DFT results

Within PBE, CsRbH2 (P4/mmm) (remark: doubtful: it includes the strain energy of another functional's geometry) is found to have an energy of mixing ΔE_mix (reference states: RbH and CsH, both in space group Fm-3m) of 10.52 meV per atom.